Calculated properties

Formula & Space group & Case & Theory & Remark & Result \\
\hline
Mg$_{6}$HgSn & P4/mmm, No. 123 & - & LDA & doubtful: it includes the strain energy of another functional's geometry & formation energy from the elements -0.17 eV atom⁻¹ \\
tantalum arsenide & I4$_{1}$md, No. 109 & - & PBE & - & formation energy from the elements -0.54 eV atom⁻¹ \\
MoSeTe & P-6m2 & +4.5% shear strain between [11-20] and [0001] & optB88-vdW & - & calculated band gap 0.34 eV \\
Zr$_{3}$MoN$_{4}$ & Cmmm, No. 65 & -0.75% uniaxial strain along [010] & LDA & - & calculated band gap 0.00 eV \\
Ga3AlP3As & Cm & - & PBE & - & average electron effective mass 0.10 m_e \\
A-type Eu2O3 & P-3m1 & - & HSE06 & - & largest on-site spin moment 5.912 μ_B \\
WMo7N8 & Cm & - & RPBE & - & calculated band gap 0.00 eV \\
ordered MoS$_{0.5}$SeTe$_{0.5}$ & P-3m1, No. 164 & - & PBE+D3(BJ) & - & V/N 20.1 Å³ per atom \\
Nb$_{2}$VN$_{3}$ & P-6m2, No. 187 & +1.2% biaxial strain in the (0001) plane & optB88-vdW & - & N(E) within ~0.4 eV of E$_{F}$ 0.227 states/eV per atom \\
Pb$_{2}$HfSnO$_{6}$ & I4/m, No. 87 & at 8 GPa & HSE06@PBE & - & calculated lowest direct bandgap 3.470 eV \\
LuSi2NbO8 & I-4m2 & +1.2% biaxial strain in the (100) plane & PBEsol & - & strain energy per atom 4.648 meV/atom; average of the two in-plane principal stresses (tension taken as positive) 6.030 GPa \\
ReMoS$_{2}$Te$_{2}$ & P3m1, No. 156 & - & PBE+D3(BJ) & - & N(E) within ~0.2 eV of E$_{F}$ 0.425 states/eV per atom \\